The (100) surface of Na4ZrCO6 in C2 (14.0 Å film) was studied in LDA, where its calculated lowest direct bandgap equals 3.138 eV. Within PET-OMat-S (machine-learned potential), a neutral Ti vacancy defect (site 3 of 3) in monoclinic Ti5SnN6 in C2/m (24-atom supercell, elemental reference states) is found to have an energy of formation of 2.28 eV.